Simulation summary

Compound; Space group; Method; Remark; Barrier to splitting adsorbed NH3 in r2SCAN [eV]; Transition-state energy for splitting NH3 in r2SCAN [eV]
Nd2YTaN4 (20-1) surface; C2/c; DFT (r2SCAN); on (20−1), N next to Nd, H to N and Nd; 0.43; -0.28
ScZr3C4 (001) surface; I4/mmm; DFT (r2SCAN); on the ScZrC2 side of (001), N next to Zr, H to C and Zr; 0.77; 0